- Y3Rh4In (R-3m): r2SCAN (remark: metallic, and in good metals electrons carry most of the heat) K/μ 3.09, speed of longitudinal sound waves 4.56 km s⁻¹, transverse wave speed c_T 2.17 km s⁻¹, average elastic wave velocity v_m 2.44 km s⁻¹, Θ_D 272 K, minimum phonon thermal conductivity 0.70 W/m-K